Calculated properties

r2SCAN-D4//ωB97X-D3(BJ) gives the gas-phase dissociative ionization e⁻ + LaCp → La + Cp⁺ + 2 e⁻ (remark: not checked against measurements; a ground state's spin is unsure; an atom's spin-orbit lowering may be too small) a thermochemical threshold energy at 0 K of 12.18 eV.
HSE06 (partly with r2SCAN force constants) + T-matrix and Boltzmann transport gives Ta substituting for Hf (Ta_Hf) in baddeleyite-type HfO2 (+1 charge state, 1 × 10²⁰ defects per cm³, excluding phonon scattering by free carriers) (remark: the same calculation in r2SCAN missed its lab check on dopants that give free carriers; the defect's scattering is probably a little low; the change in the bonds probably reaches beyond the atoms calculated; the host's anharmonic force constants fit less well than usual) a mean phonon-defect scattering rate from the force-constant change alone (1.5 THz) of 0.18 ns⁻¹, a mean phonon-defect scattering rate from the force-constant change alone (2 THz) of 0.67 ns⁻¹, a mean phonon-defect scattering rate from the force-constant change alone (3 THz) of 4.9 ns⁻¹, a mean phonon-defect scattering rate from the force-constant change alone (4 THz) of 11 ns⁻¹, a mean phonon-defect scattering rate from the force-constant change alone (6 THz) of 15 ns⁻¹ and a mean phonon-defect scattering rate from the force-constant change alone (8 THz) of 32 ns⁻¹.
r2SCAN+rVV10 predicts that the reaction O-H* + HfCl4 → O-HfCl3* + HCl on OH- and NH-terminated β-Si3N4(0001) (6.0 OH/nm², 6.0 NH/nm²) (1.50 nm² supercell) (remark: the slab has a lower form) has a length of the new Hf-O bond in the product of 2.02 Å.
DFT-r2SCAN predicts that an O atom (bonded to 1 In and 2 Ga; 3.64 Å from the defect) at an O vacancy holding one H (charge +1; as H on metal; the missing O was bonded to 4 In; nearest metals In at 2.2 Å, In at 2.3 Å, In at 2.4 Å, In at 2.5 Å and In at 3.7 Å) in amorphous In-Ga mixed oxide with a molar In-to-Ga ratio of 1:1 (remark: not checked against measurements; a learned potential made the glass; without the cell's charged background, about 0.2 eV higher per unit of positive charge; with the core hole its sign may differ) has an initial-state O 1s binding-energy shift (relative to its element's mean in the defect-free film) of 0.17 eV and an initial-state O 1s binding-energy shift (relative to the same atom without the defect) of 0.12 eV.
PBEsol (partly with r2SCAN force constants) + T-matrix and Boltzmann transport gives a H interstitial (H_i) in Ge-I (-1 charge state, 1 × 10²⁰ defects per cm³, excluding phonon scattering by free carriers) (remark: the same calculation in r2SCAN missed its lab check on dopants that give free carriers; from a small supercell, whose images affect the defect strongly; the host's gap nearly or wholly closes in this functional; sensitive to a small gap between the defect's levels) a lattice thermal conductivity at 300 K (with only the defect's force-constant change, as if it had no mass) of 37.3 W/(m K).
DFT-r2SCAN predicts that a-HfO2/a-In2O3 interface with a nearby oxygen vacancy (0.6 Å into the amorphous In2O3 from interface 1, total charge +1, reaction: H in the O vacancy → the vacancy + H on a nearby anion) (remark: one path at one site in one model; not checked against measurements) has a forward barrier of 1.13 eV.
transition-state theory on optB88-vdW//r2SCAN+rVV10 gives Mo(C6H6)2 adsorbed on a full inhibitor layer of bis(dimethylamino)dimethylsilane (bound by SiMe2(NMe2)2 → SiC4H12N* + C2H6N*; 1.1 per nm²) on bare TiN(100) (1.78 nm² cell, gas at 10 Pa) (remark: not checked against measurements; a structure isn't fully relaxed; its electronic state is in doubt; with estimated vibrations) a log10 of the equilibrium fractional coverage by the intact molecule, ignoring reactions (250 °C) of -5.3.
RPBE//rev-vdW-DF2 gives the reaction AlH(acac)* → Al(acac)* + H* on Ir(111) (acac: acetylacetonate) (remark: this method puts whole depositions too far uphill) a reaction energy (each species adsorbed separately) of 0.06 eV.
r2SCAN+rVV10 predicts that polar orthorhombic (Pca21) HfO2 with La on 6.25% of the cation sites and Ta on 6.25% of the cation sites ((001) film at 0% biaxial strain, one quasi-random Hf28La2Ta2O64 cell) has a volume per cation site of 33.76 Å³, a mean polar displacement of the anions from their fluorite sites of 0.280 Å and a mean in-plane stress (positive if tensile) of 0.1 GPa.
HSE06-D3(BJ)//r2SCAN+rVV10 gives the reaction O-H* + HfCl4 → O-HfCl3* + HCl at a full inhibitor layer of trimethoxy(propyl)silane (bound by Si(nPr)(OMe)3 + H* → SiC5H13O2* + CH4O; 2.8 per nm²), less one molecule per cell, on non-crystalline SiO2 with 4.1 surface OH groups per square nanometer (1.45 nm² supercell) (remark: not checked against measurements; one patch of a glass that a learned potential made; the separated products may be too high; the slab has a lower form) a reaction energy (from the separated reactants to the separated products) of -0.94 eV.
PBE0-D3(BJ)//ωB97X-D3(BJ) predicts that the gas-phase dissociative ionization e⁻ + Cu(OH)(dmap) → Cu(dmap)⁺ + OH + 2 e⁻ (dmap: 1-dimethylamino-2-propoxo) (remark: not checked against measurements) has a thermochemical threshold energy at 0 K of 10.20 eV.
rev-vdW-DF2//r2SCAN+rVV10 gives TiCl4 adsorbed on amorphous Al2O3 with 7.2 OH per nm² (1.11 nm² cell) (remark: not checked against measurements; one patch of a glass that a learned potential made; the slab has a lower form) a molecular adsorption energy (negative if bound) of -1.27 eV.